Relaxed structures from a DFT study of an O vacancy near the interface of SiO2 on 4H-SiC(1-100)

They can include metastable forms and reference structures, such as a clean host or a free molecule. Learned potentials proposed many of the starting structures, and made any amorphous part.

A periodic cell (C80H4O68Si112, charge -1, net moment 1 μB), relaxed in r2SCAN:
264
Lattice="12.3112 0 0 0 10.0772 0 -0.1149 0.7693 25.09" pbc="T T T"
Si 7.628 5.161 0.192
Si 4.525 5.279 0.18
C 7.765 7.065 0.195
C 1.485 7.184 0.221
C 4.604 7.195 0.154
H 3.028 10.04 0.175
Si 1.473 5.293 0.322
Si 10.745 5.139 0.361
C 10.747 7.033 0.367
C 6.072 4.579 1.05
Si 6.09 2.697 1.147
Si 3.021 2.787 1.136
C 9.15 4.542 1.138
Si 3.051 7.768 1.127
Si 6.165 7.775 1.054
Si 9.18 2.7 1.239
Si 12.287 2.652 1.168
C 12.296 4.537 1.181
C 3.03 4.68 1.187
Si 9.213 7.759 1.193
Si 12.28 7.762 1.185
C 3.037 9.637 1.198
C 12.229 9.64 1.194
C 6.163 9.659 1.163
C 9.187 9.656 1.183
Si 1.492 0.2 2.049
Si 4.586 0.209 2.029
C 1.52 2.093 2.042
C 4.545 2.108 2.014
Si 7.659 0.195 2.099
Si 10.717 0.189 2.104
C 7.626 2.093 2.08
C 10.736 2.084 2.084
Si 6.109 5.228 2.876
Si 9.17 5.221 2.922
C 3.046 7.147 2.915
C 6.145 7.126 2.851
C 9.204 7.116 2.945
C 12.281 7.109 2.942
Si 12.277 5.209 2.956
Si 3.036 5.261 2.953
Si 1.5 2.718 3.835
Si 4.56 2.72 3.812
Si 7.64 2.718 3.848
Si 10.729 2.713 3.85
C 1.502 4.607 3.848
C 4.579 4.612 3.81
C 7.635 4.604 3.809
C 10.718 4.601 3.828
Si 7.659 7.744 3.812
Si 10.742 7.741 3.839
Si 1.506 7.756 3.827
Si 4.596 7.763 3.783
C 1.489 9.644 3.826
C 4.585 9.65 3.808
C 7.66 9.633 3.852
C 10.726 9.629 3.86
Si 3.037 0.196 4.705
Si 6.114 0.198 4.716
Si 9.193 0.194 4.744
Si 12.268 0.196 4.731
C 3.031 2.09 4.71
C 6.098 2.091 4.704
C 9.186 2.09 4.733
C 12.264 2.092 4.724
Si 1.49 5.23 5.627
Si 4.575 5.239 5.595
Si 7.645 5.231 5.597
Si 10.72 5.237 5.614
C 1.499 7.129 5.61
C 4.587 7.135 5.572
C 7.658 7.127 5.59
C 10.733 7.127 5.612
Si 3.019 2.721 6.482
Si 6.108 2.72 6.474
Si 9.185 2.722 6.508
Si 12.256 2.723 6.498
C 3.038 4.609 6.503
C 6.106 4.605 6.48
C 9.186 4.609 6.503
C 12.249 4.609 6.515
Si 3.045 7.755 6.484
Si 6.122 7.759 6.475
Si 9.194 7.758 6.497
Si 12.266 7.755 6.506
C 3.032 9.644 6.485
C 6.118 9.646 6.487
C 9.197 9.646 6.514
C 12.264 9.643 6.506
C 4.568 2.093 7.342
C 1.473 2.092 7.372
C 7.643 2.096 7.38
C 10.725 2.106 7.421
Si 1.489 10.275 7.382
Si 4.574 10.274 7.36
Si 7.655 10.279 7.384
Si 10.732 10.282 7.407
Si 6.103 5.242 8.25
C 6.13 7.133 8.248
Si 3.036 5.239 8.286
Si 9.189 5.246 8.286
Si 12.233 5.244 8.298
C 3.045 7.133 8.273
C 9.194 7.138 8.276
C 12.255 7.134 8.293
Si 1.46 2.713 9.139
Si 4.57 2.721 9.097
C 7.633 4.617 9.138
Si 4.606 7.75 9.139
C 4.582 9.634 9.129
Si 7.64 2.729 9.15
Si 10.721 2.735 9.216
C 1.466 4.603 9.162
C 4.585 4.607 9.177
C 10.699 4.624 9.249
Si 1.495 7.759 9.154
Si 7.659 7.768 9.155
Si 10.714 7.768 9.187
C 1.482 9.643 9.165
C 7.665 9.654 9.162
C 10.736 9.658 9.19
C 3.023 2.059 9.919
C 6.085 2.092 9.987
Si 3.041 10.242 10.011
Si 6.112 10.283 10.008
C -0.042 2.115 10.129
C 9.166 2.111 10.068
Si -0.042 10.289 10.096
Si 9.197 10.303 10.066
Si 1.454 5.247 10.926
Si 7.61 5.255 10.898
C 1.498 7.139 10.937
C 4.646 7.127 10.927
C 7.664 7.155 10.945
Si 4.617 5.23 10.985
C 10.695 7.17 11.002
Si 10.678 5.276 11.064
Si 3.005 2.71 11.61
Si 6.034 2.712 11.737
C 3.003 4.597 11.752
Si 3.094 7.71 11.769
Si -0.047 7.78 11.816
Si 6.155 7.811 11.831
C 3.058 9.579 11.793
C 6.119 9.684 11.778
Si 9.169 2.719 11.854
Si -0.046 2.765 11.945
C 6.154 4.584 11.903
C 9.068 4.598 11.866
Si 9.163 7.844 11.867
C -0.037 9.641 11.896
C 9.204 9.72 11.856
C 12.239 4.664 11.955
C 4.48 2.096 12.587
C 1.582 2.055 12.661
C 7.556 2.147 12.677
Si 1.554 10.225 12.69
Si 4.57 10.286 12.653
Si 7.622 10.359 12.678
C 10.707 2.098 12.757
Si 10.747 10.298 12.817
O 8.604 4.96 13.25
O 3.28 6.932 13.224
O 12.232 7.124 13.324
Si 2.978 5.344 13.447
O 6.383 7.472 13.469
O 8.981 7.583 13.502
Si 0.078 5.528 13.628
Si 7.028 4.502 13.664
H 10.664 2.488 13.784
O 7.211 2.851 13.937
O 2.09 2.538 13.963
Si 3.735 2.773 14.11
H 4.607 9.83 14.059
O 1.561 5.267 14.21
O 1.732 9.684 14.213
O 7.59 9.739 14.192
O 3.995 4.404 14.331
Si 7.659 8.115 14.307
O 10.836 9.8 14.392
O 11.402 5.136 14.849
O 4.19 2.043 15.447
Si 1.826 8.942 15.641
O 2.85 7.67 15.706
Si 6.255 5.037 15.946
O 7.656 7.818 15.886
Si 11.227 9.35 15.905
O 0.296 8.479 15.976
O 5.226 6.32 16.176
O 11.169 3.048 16.387
Si 11.461 4.645 16.386
O 9.994 8.6 16.629
O 7.702 5.152 16.672
Si 4.144 7.422 16.681
O 2.418 10.039 16.695
O 11.564 0.551 16.825
O 5.654 3.736 16.756
Si 4.36 2.786 16.87
O 4.775 8.931 16.931
O 0.61 4.861 17.1
O 3.137 3.796 17.194
O 10.302 5.36 17.243
Si 8.507 8.286 17.206
Si 11.812 1.989 17.429
Si 3.774 10.065 17.6
O 1.062 2.35 17.67
O 4.406 1.474 17.839
Si 1.664 3.851 17.837
Si 8.792 5.414 17.826
O 7.783 9.562 17.952
O 3.497 6.984 18.115
O 8.565 6.996 18.227
O 11.13 2.166 18.876
O 8.639 4.265 18.981
O 3.382 9.498 19.068
O 1.855 4.263 19.385
Si 3.438 7.918 19.448
Si 8.012 10.148 19.483
O 9.595 9.767 19.599
O 7.85 1.725 19.762
Si 8.495 3.216 20.239
O 4.842 7.659 20.183
O 2.1 7.58 20.276
O 11.73 8.178 20.294
Si 11.29 2.178 20.485
O 7.014 9.264 20.459
Si 10.691 9.37 20.718
Si 1.222 4.329 20.869
O 11.522 0.66 21.015
O 9.89 2.821 20.966
O 0.185 3.097 21.029
O 0.429 5.746 21.006
Si 0.663 7.353 20.985
Si 6.125 8.021 21.087
O 6.965 6.649 21.261
O 7.794 4.16 21.4
O 9.711 8.943 21.92
O 2.437 4.138 21.953
Si 7.832 5.612 22.166
O 9.271 6.397 22.342
O 0.699 7.91 22.488
O 5.503 8.336 22.538
Si 9.405 7.869 23.059
O 2.947 8.984 23.11
Si 2.734 4.509 23.503
Si 1.412 8.791 23.626
Si 4.481 8.93 23.619
O 7.34 5.436 23.713
O 0.748 10.295 23.671
O 4.972 10.497 23.733
O 4.083 5.424 23.753
O 7.642 0.901 23.861
O 10.484 0.869 23.887
O 1.444 5.42 23.907
O 8.027 8.231 23.886
H 10.684 5.489 24.041
O 10.687 8.107 24.032
Si 11.974 1.034 24.568
Si 6.169 1.121 24.564
Si 9.064 1.207 24.611
O 2.851 3.261 24.575
O -0.101 2.653 24.773
O 5.955 2.73 24.754
O 9.074 2.829 24.824

A periodic cell (C80H4O68Si112), relaxed in r2SCAN:
264
Lattice="12.3112 0 0 0 10.0772 0 -0.1149 0.7693 25.09" pbc="T T T"
Si 7.621 5.163 0.19
Si 4.518 5.285 0.183
C 7.758 7.07 0.199
C 1.478 7.186 0.226
C 4.596 7.198 0.16
H 3.022 10.04 0.181
Si 1.468 5.296 0.319
Si 10.739 5.145 0.364
C 10.738 7.037 0.373
Si 6.086 2.7 1.149
Si 3.016 2.79 1.137
C 9.143 4.546 1.145
C 6.067 4.584 1.059
Si 3.043 7.77 1.129
Si 6.156 7.779 1.054
Si 9.174 2.702 1.239
Si 12.284 2.655 1.169
C 12.291 4.541 1.188
C 3.023 4.684 1.195
Si 9.206 7.763 1.197
Si 12.273 7.765 1.185
C 3.031 9.639 1.204
C 12.224 9.643 1.198
C 6.157 9.663 1.168
C 9.181 9.659 1.188
Si 4.581 0.211 2.03
C 1.515 2.095 2.044
C 4.541 2.111 2.018
Si 1.486 0.202 2.05
Si 7.653 0.198 2.1
Si 10.712 0.192 2.104
C 7.622 2.094 2.081
C 10.732 2.087 2.085
Si 6.097 5.228 2.884
Si 9.166 5.222 2.928
C 3.037 7.15 2.922
C 6.136 7.127 2.858
C 12.272 7.112 2.949
Si 12.268 5.21 2.961
Si 3.029 5.261 2.958
C 9.194 7.119 2.952
Si 1.496 2.718 3.83
Si 4.556 2.721 3.812
Si 7.636 2.717 3.843
Si 10.725 2.714 3.849
C 4.57 4.613 3.817
C 7.629 4.606 3.816
C 10.711 4.602 3.832
Si 7.65 7.747 3.818
Si 10.732 7.743 3.844
Si 1.497 7.758 3.833
Si 4.587 7.764 3.788
C 1.483 9.647 3.832
C 4.579 9.652 3.814
C 1.494 4.607 3.856
C 7.653 9.635 3.857
C 10.72 9.632 3.864
Si 3.03 0.197 4.709
Si 6.108 0.2 4.719
Si 9.186 0.194 4.747
Si 12.262 0.197 4.734
C 3.027 2.093 4.713
C 6.096 2.094 4.707
C 9.183 2.093 4.735
C 12.263 2.095 4.727
Si 1.481 5.239 5.631
Si 4.568 5.241 5.597
Si 7.637 5.24 5.601
Si 10.712 5.239 5.614
C 1.488 7.135 5.618
C 4.577 7.138 5.58
C 7.647 7.132 5.598
C 10.723 7.13 5.62
Si 3.019 2.719 6.486
Si 6.103 2.72 6.478
Si 9.184 2.722 6.513
Si 12.249 2.722 6.503
C 3.028 4.61 6.508
C 6.099 4.608 6.484
C 9.178 4.611 6.507
C 12.241 4.611 6.518
Si 3.035 7.757 6.492
Si 6.112 7.76 6.482
Si 9.184 7.759 6.503
Si 12.256 7.757 6.514
C 3.024 9.646 6.49
C 6.11 9.648 6.493
C 9.19 9.648 6.519
C 12.255 9.646 6.511
C 4.565 2.094 7.344
C 1.47 2.095 7.373
C 7.64 2.099 7.38
C 10.722 2.107 7.423
Si 1.481 10.277 7.387
Si 4.566 10.276 7.366
Si 7.648 10.282 7.39
Si 10.725 10.284 7.414
Si 3.024 5.239 8.295
Si 6.096 5.242 8.257
Si 9.175 5.246 8.294
Si 12.226 5.243 8.306
C 3.034 7.134 8.28
C 6.119 7.135 8.255
C 9.183 7.14 8.283
C 12.244 7.136 8.301
Si 1.454 2.714 9.143
Si 4.566 2.721 9.099
C 7.624 4.617 9.143
C 4.571 9.635 9.133
Si 7.635 2.73 9.155
Si 10.716 2.735 9.219
C 1.456 4.604 9.166
C 4.576 4.61 9.181
Si 1.484 7.759 9.166
Si 4.596 7.75 9.15
Si 7.648 7.768 9.166
Si 10.702 7.768 9.199
C 1.472 9.646 9.168
C 7.655 9.656 9.165
C 10.726 9.659 9.195
C 10.689 4.626 9.25
C 3.02 2.062 9.923
C 6.08 2.093 9.99
Si 3.032 10.243 10.016
Si 6.101 10.284 10.013
C -0.047 2.116 10.133
C 9.162 2.112 10.071
Si 9.189 10.303 10.073
Si 12.259 10.289 10.103
Si 1.444 5.249 10.935
Si 7.6 5.255 10.905
C 1.487 7.14 10.945
C 4.635 7.13 10.934
Si 4.609 5.235 10.993
C 7.652 7.156 10.951
C 10.683 7.173 11.009
Si 10.668 5.28 11.071
Si 2.997 2.709 11.619
Si 6.03 2.712 11.746
C 2.994 4.598 11.755
Si 3.083 7.712 11.778
Si 6.145 7.812 11.841
Si 12.253 7.782 11.825
C 3.046 9.582 11.796
C 6.108 9.687 11.78
Si 9.163 2.719 11.861
C 6.144 4.583 11.905
C 9.059 4.598 11.868
Si 9.15 7.847 11.877
C -0.048 9.643 11.9
C 9.191 9.723 11.861
Si -0.052 2.766 11.955
C 12.229 4.665 11.957
C 4.474 2.099 12.59
C 1.576 2.057 12.668
C 7.55 2.149 12.682
Si 1.544 10.225 12.702
Si 4.559 10.289 12.659
Si 7.611 10.361 12.688
C 10.701 2.1 12.762
Si 10.737 10.3 12.828
O 8.595 4.963 13.246
O 3.272 6.933 13.228
O 12.219 7.123 13.329
Si 2.971 5.345 13.455
O 6.371 7.473 13.474
O 8.965 7.585 13.507
Si 0.065 5.528 13.639
Si 7.022 4.505 13.676
H 10.657 2.492 13.788
O 7.207 2.852 13.938
O 2.087 2.538 13.966
Si 3.732 2.775 14.12
H 4.593 9.827 14.062
O 1.551 5.266 14.208
O 1.722 9.676 14.216
O 7.574 9.739 14.197
O 3.991 4.405 14.33
Si 7.645 8.115 14.32
O 10.825 9.795 14.394
O 11.389 5.131 14.852
O 4.193 2.042 15.45
O 2.841 7.665 15.711
Si 1.816 8.937 15.651
O 7.643 7.819 15.895
Si 11.217 9.348 15.913
Si 6.25 5.04 15.961
O 0.285 8.475 15.977
O 5.218 6.32 16.178
O 11.159 3.048 16.392
Si 11.453 4.643 16.394
O 9.981 8.601 16.631
O 7.701 5.155 16.673
Si 4.136 7.421 16.689
O 2.411 10.039 16.696
O 11.559 0.552 16.822
O 5.651 3.735 16.758
Si 4.356 2.785 16.877
O 4.766 8.93 16.932
O 0.606 4.861 17.096
O 3.132 3.796 17.191
Si 8.497 8.288 17.216
O 10.297 5.363 17.251
Si 11.806 1.988 17.432
Si 3.766 10.063 17.606
O 1.057 2.35 17.667
O 4.4 1.472 17.843
Si 1.659 3.851 17.836
Si 8.787 5.415 17.834
O 7.773 9.564 17.957
O 3.492 6.981 18.123
O 8.556 6.997 18.234
O 11.128 2.16 18.88
O 8.629 4.266 18.987
O 3.373 9.495 19.072
O 1.849 4.263 19.384
Si 3.43 7.917 19.455
Si 8.004 10.15 19.488
O 9.586 9.765 19.602
O 7.845 1.726 19.77
Si 8.49 3.216 20.244
O 4.833 7.66 20.194
O 2.092 7.58 20.283
O 11.719 8.175 20.303
Si 11.286 2.176 20.489
O 7.007 9.266 20.466
Si 10.682 9.37 20.721
Si 1.216 4.326 20.867
O 11.512 0.659 21.025
O 9.887 2.825 20.969
O 0.184 3.092 21.034
O 0.423 5.742 21.012
Si 0.654 7.35 20.987
Si 6.119 8.023 21.091
O 6.962 6.652 21.27
O 7.792 4.16 21.409
O 9.702 8.947 21.928
O 2.434 4.138 21.954
Si 7.827 5.611 22.169
O 9.266 6.396 22.36
O 0.689 7.905 22.495
O 5.503 8.336 22.548
Si 9.398 7.871 23.062
O 2.94 8.983 23.115
Si 2.731 4.507 23.501
Si 1.404 8.791 23.624
Si 4.474 8.932 23.618
O 7.333 5.436 23.72
O 0.745 10.297 23.677
O 4.961 10.5 23.742
O 4.079 5.422 23.764
O 7.635 0.903 23.867
O 10.479 0.87 23.894
O 1.441 5.417 23.912
O 8.022 8.235 23.898
H 10.681 5.482 24.049
O 10.679 8.111 24.039
Si 11.97 1.037 24.567
Si 6.161 1.125 24.564
Si 9.058 1.21 24.61
O 2.847 3.263 24.58
O -0.106 2.657 24.777
O 5.948 2.734 24.758
O 9.069 2.832 24.826

A periodic cell (C80H4O68Si112, charge -2), relaxed in r2SCAN:
264
Lattice="12.3112 0 0 0 10.0772 0 -0.1149 0.7693 25.09" pbc="T T T"
C 4.619 7.198 0.14
Si 7.637 5.167 0.182
Si 4.539 5.282 0.16
C 7.774 7.074 0.193
C 1.502 7.193 0.223
H 3.053 10.044 0.165
Si 1.491 5.302 0.312
Si 10.762 5.15 0.351
C 10.755 7.043 0.36
C 6.086 4.585 1.043
Si 6.176 7.779 1.048
Si 6.109 2.701 1.136
Si 3.041 2.793 1.121
C 9.166 4.55 1.126
Si 3.07 7.774 1.12
Si -0.003 2.66 1.159
Si 9.198 2.706 1.227
C 0.002 4.547 1.173
C 3.049 4.687 1.175
Si 9.226 7.767 1.191
Si 12.294 7.771 1.175
C 3.059 9.643 1.188
C 12.248 9.65 1.185
C 6.181 9.664 1.153
C 9.206 9.663 1.173
Si 1.515 0.207 2.039
Si 4.607 0.215 2.023
C 1.543 2.099 2.026
C 4.565 2.114 2.001
Si 7.678 0.201 2.09
Si 10.737 0.198 2.096
C 7.645 2.098 2.065
C 10.756 2.093 2.069
C 6.163 7.13 2.843
Si 6.124 5.231 2.875
Si 9.193 5.226 2.919
Si 3.064 5.265 2.943
C -0.012 7.117 2.932
C 9.221 7.123 2.938
C 3.07 7.154 2.904
Si -0.015 5.215 2.951
Si 1.53 2.723 3.819
Si 4.588 2.727 3.805
Si 7.664 2.722 3.835
Si 10.753 2.719 3.839
C 1.531 4.612 3.828
C 4.602 4.617 3.802
C 7.656 4.61 3.799
C 10.739 4.607 3.813
Si 10.76 7.747 3.836
Si 1.53 7.763 3.818
Si 4.618 7.768 3.782
Si 7.677 7.751 3.812
C 7.681 9.64 3.841
C 10.749 9.637 3.847
C 1.516 9.652 3.812
C 4.611 9.658 3.799
Si -0.017 0.202 4.722
Si 3.063 0.202 4.702
Si 6.139 0.206 4.717
Si 9.215 0.2 4.74
C -0.014 2.099 4.703
C 3.061 2.099 4.7
C 6.126 2.101 4.696
C 9.211 2.098 4.717
Si 1.526 5.245 5.609
Si 4.609 5.247 5.593
Si 7.67 5.244 5.598
Si 10.745 5.243 5.606
C 1.529 7.141 5.589
C 4.614 7.144 5.562
C 7.678 7.138 5.58
C 10.757 7.135 5.599
Si -0.024 2.728 6.488
Si 3.062 2.727 6.485
Si 6.142 2.73 6.482
Si 9.216 2.729 6.509
C -0.019 4.616 6.469
C 3.071 4.617 6.489
C 6.136 4.617 6.477
C 9.209 4.617 6.488
Si -0.015 7.763 6.493
Si 3.073 7.763 6.479
Si 6.148 7.766 6.481
Si 9.216 7.763 6.496
C -0.017 9.652 6.486
C 3.063 9.653 6.474
C 6.145 9.656 6.48
C 9.221 9.653 6.5
C 4.606 2.104 7.345
C 1.511 2.1 7.354
C 7.675 2.111 7.376
C 10.762 2.109 7.389
Si 1.519 10.283 7.377
Si 4.606 10.285 7.368
Si 7.684 10.292 7.393
Si 10.761 10.291 7.4
C 6.155 7.143 8.239
Si -0.032 5.246 8.261
Si 3.075 5.245 8.29
Si 6.151 5.248 8.278
Si 9.212 5.247 8.3
C -0.017 7.142 8.257
C 3.074 7.142 8.253
C 9.218 7.146 8.256
Si 1.499 2.72 9.136
Si 4.62 2.735 9.118
C 1.507 4.609 9.131
Si 1.523 7.763 9.144
Si 4.631 7.759 9.139
C 4.614 9.649 9.125
C 1.514 9.651 9.149
Si 10.751 2.748 9.198
Si 7.686 2.758 9.177
C 4.62 4.62 9.18
C 7.659 4.639 9.171
C 10.773 4.632 9.156
Si 7.687 7.769 9.169
Si 10.747 7.771 9.164
C 7.69 9.663 9.151
C 10.764 9.664 9.162
C 3.065 2.069 9.923
C 6.13 2.122 10.019
C 9.213 2.114 10.05
Si 3.074 10.249 10.014
Si 6.151 10.314 10.025
C -0.003 2.116 10.1
Si -0.021 10.29 10.081
Si 9.225 10.323 10.065
Si 1.481 5.248 10.906
C 1.524 7.142 10.913
C 4.659 7.141 10.905
C 7.689 7.172 10.937
C 10.734 7.164 10.928
Si 4.668 5.245 11.014
Si 10.686 5.25 10.999
Si 7.721 5.253 11.038
Si 3.042 2.715 11.628
C 3.027 4.603 11.74
Si 6.099 2.732 11.817
C 9.22 4.608 11.77
Si 3.114 7.712 11.761
Si -0.042 7.769 11.779
Si 6.168 7.848 11.802
Si 9.218 7.844 11.83
C 3.082 9.584 11.79
C 6.15 9.727 11.769
C 9.236 9.73 11.826
Si -0.018 2.768 11.925
Si 9.218 2.813 11.863
C -0.04 4.657 11.889
C -0.019 9.633 11.87
C 6.175 4.6 11.981
C 1.607 2.045 12.648
C 4.507 2.109 12.627
C 10.753 2.102 12.727
C 7.634 2.174 12.75
Si 1.565 10.215 12.675
Si 4.606 10.292 12.661
Si 7.675 10.293 12.788
Si 10.754 10.31 12.786
O 3.245 6.93 13.217
O 12.217 7.109 13.283
Si 2.935 5.342 13.441
O 6.242 7.489 13.384
O 9.145 7.551 13.419
Si 0.026 5.505 13.57
H 10.713 2.487 13.755
Si 6.832 4.602 13.921
O 2.083 2.49 13.975
O 7.464 3.03 13.954
Si 3.72 2.764 14.149
O 7.651 9.429 14.142
H 4.621 9.821 14.061
O 1.505 5.253 14.175
O 1.711 9.655 14.196
O 7.765 5.853 14.287
Si 7.69 7.61 14.263
O 3.902 4.397 14.358
O 10.833 9.841 14.37
O 11.344 5.077 14.778
O 4.189 2.057 15.501
Si 1.732 8.914 15.626
O 2.748 7.642 15.733
O 7.594 7.753 15.915
O 0.203 8.464 15.944
Si 11.143 9.35 15.88
Si 6.042 4.914 16.141
Si 11.31 4.625 16.324
O 5.069 6.267 16.296
O 11.029 3.024 16.386
O 9.93 8.593 16.609
Si 4.01 7.386 16.743
O 2.269 10.013 16.71
O 11.473 0.53 16.845
Si 4.176 2.749 16.962
O 7.441 5.1 16.95
O 4.616 8.901 17.036
O 5.441 3.705 17.105
O 2.917 3.757 17.121
O 0.427 4.86 17.106
O 10.122 5.357 17.114
Si 8.438 8.266 17.172
Si 11.66 1.976 17.442
O 0.893 2.354 17.744
Si 3.583 10.023 17.664
Si 1.489 3.861 17.831
O 4.152 1.442 17.931
Si 8.689 5.43 17.869
O 7.744 9.567 17.943
O 3.325 6.947 18.169
O 8.547 7.022 18.272
O 10.969 2.149 18.895
O 8.713 4.292 19.067
O 3.171 9.452 19.131
O 1.749 4.308 19.369
Si 3.345 7.879 19.492
Si 7.99 10.142 19.458
O 9.569 9.746 19.593
O 7.843 1.721 19.77
O 4.805 7.681 20.149
Si 8.489 3.207 20.265
O 11.701 8.144 20.327
O 2.082 7.483 20.408
Si 11.23 2.152 20.491
O 6.994 9.262 20.454
Si 10.661 9.352 20.706
Si 1.159 4.316 20.867
O 0.148 3.061 21.012
Si 0.61 7.312 21.044
Si 6.097 8.018 21.049
O 11.505 10.711 21.002
O 9.852 2.782 21.052
O 0.341 5.71 21.085
O 6.93 6.638 21.248
O 7.761 4.144 21.43
O 2.399 4.127 21.94
O 9.682 8.953 21.924
Si 7.805 5.61 22.153
O 9.243 6.401 22.341
O 0.652 7.905 22.538
O 5.485 8.325 22.512
Si 9.38 7.873 23.051
O 2.946 8.982 23.104
Si 2.733 4.509 23.48
Si 1.414 8.797 23.628
Si 4.485 8.929 23.601
O 4.088 5.421 23.736
O 7.326 5.45 23.712
O 0.769 10.309 23.669
O 4.987 10.494 23.723
O 7.659 0.906 23.854
O 10.503 0.877 23.882
O 1.456 5.43 23.9
O 8.007 8.237 23.886
H 10.705 5.497 24.033
O 10.66 8.116 24.027
Si 11.992 1.046 24.559
Si 6.183 1.122 24.552
Si 9.081 1.214 24.599
O 2.861 3.267 24.56
O 5.967 2.732 24.742
O -0.083 2.666 24.762
O 9.091 2.837 24.811
